[ωB97M-V//ωB97X-D3(BJ)] the gas-phase dissociation InMe(Me-amd)⁻ → InMe + Me-amd⁻, Me-amd: N,N'-dimethylacetamidinato (remark: not checked against measurements): ΔE of dissociation at 0 K = 1.47 eV
[ωB97M-V//ωB97X-D3(BJ)] gas-phase dissociation Ru(C2Me2)(CO)4⁺ → Ru(C2Me2)(CO)3⁺ + CO, C2Me2: 2-butyne (remark: not checked against measurements; far from the other functionals): ΔE of dissociation at 0 K = 0.92 eV
[ωB97M-V//ωB97X-D3(BJ)] gas-phase dissociation Hf(iPr)Cl3⁺ → HfCl3⁺ + iPr (remark: not checked against measurements): ΔE of dissociation at 0 K = 2.24 eV
[ωB97M-V//ωB97X-D3(BJ)] the gas-phase dissociation Mo(CO)4(PH3)⁻ → Mo(CO)3(PH3)⁻ + CO (remark: not checked against measurements): ΔE of dissociation at 0 K = 1.89 eV
[ωB97M-V//ωB97X-D3(BJ)] removal of a neutral CO fragment from RuBr(CO)₄⁺ in vacuum to leave RuBr(CO)₃⁺ (remark: not checked against measurements): ΔE of dissociation at 0 K = 1.44 eV
[ωB97M-V//ωB97X-D3(BJ)] gas-phase dissociation BMe2(NMe3)⁺ → BMe2 + NMe3⁺ (remark: not checked against measurements): ΔE of dissociation at 0 K = 4.65 eV
[ωB97M-V//ωB97X-D3(BJ)] gas-phase dissociation HfCl3(NHtBu)⁻ → HfCl2(NHtBu) + Cl⁻ (remark: not checked against measurements): ΔE of dissociation at 0 K = 2.37 eV
[ωB97M-V//ωB97X-D3(BJ)] the gas-phase dissociation HfCl3Br⁺ → HfCl3⁺ + Br (remark: not checked against measurements): ΔE of dissociation at 0 K = 1.35 eV
[ωB97M-V//ωB97X-D3(BJ)] the gas-phase dissociation BMe2Cl⁻ → BMeCl + CH3⁻ (remark: not checked against measurements; the ion is at best metastable): ΔE of dissociation at 0 K = 4.02 eV
[ωB97M-V//ωB97X-D3(BJ)] MgF⁻ → F⁻ + Mg (gas phase) (remark: not checked against measurements): ΔE of dissociation at 0 K = 2.34 eV
[ωB97M-V//ωB97X-D3(BJ)] gas-phase elimination of atomic fluorine from MoF₅⁺ yielding MoF₄⁺ (remark: not checked against measurements): ΔE of dissociation at 0 K = 3.28 eV
[ωB97M-V//ωB97X-D3(BJ)] gas-phase dissociation AlCl2(OtBu)⁺ → AlCl2 + OtBu⁺ (rearranged) (remark: not checked against measurements): ΔE of dissociation at 0 K = 1.17 eV
[ωB97M-V//ωB97X-D3(BJ)] gas-phase dissociation GeH2I⁺ → GeH2⁺ (as loosely held pieces) + I (remark: not checked against measurements): ΔE of dissociation at 0 K = 2.75 eV
[ωB97M-V//ωB97X-D3(BJ)] gas-phase dissociation SiPh⁻ → Si + Ph⁻ (remark: not checked against measurements): ΔE of dissociation at 0 K = 3.58 eV
[ωB97M-V//ωB97X-D3(BJ)] gas-phase fragmentation of the SnHCl⁻ anion to SnCl⁻ and atomic hydrogen (remark: not checked against measurements): ΔE of dissociation at 0 K = 2.61 eV
[ωB97M-V//ωB97X-D3(BJ)] gas-phase dissociation Si(OH)2(OEt)⁺ → Si(OH)2 + OEt⁺ (rearranged) (remark: not checked against measurements): ΔE of dissociation at 0 K = 2.64 eV